Computed values

| Formula | Case | Theory | Remark | Result |
|---|---|---|---|---|
| thermal ALD of RuSi on Ru/Si-terminated CsCl-type RuSi(110) from RuCp2, then SiCl4, then H2 | doses: 10 Pa for 2 s then 100 Pa for 10 s then 100 Pa for 10 s, with 5 s purges | a mean-field microkinetic model on optB88-vdW//rev-vdW-DF2 (worse than guessing on published processes) | this model missed its lab check; growth from the precursor alone may be false; the model has no sink for the precursor's carbon, so any that stays limits growth; no growth of RuSi; that may be false, as this functional puts deposition too far uphill | net Ru growth per cycle (100 °C) 0.00 atoms/nm²; net Si growth per cycle (100 °C) 0.024 atoms/nm² |
| thermally driven Ru ALD on the Ru(10-15) substrate from the acetylacetonate precursor Ru(acac)2(CO)2 with subsequent O3 and final H2 doses | doses: 10 Pa for 2 s then 100 Pa for 10 s then 100 Pa for 10 s, with 5 s purges, acac: acetylacetonate | a mean-field microkinetic model on rev-vdW-DF2 (worse than guessing on published processes) | this model missed its lab check; every site acts as a step edge in the model; the model has no sink for the precursor's carbon, so any that stays limits growth; self-limited growth | net Ru growth per cycle (200 °C) 2.1 atoms/nm² |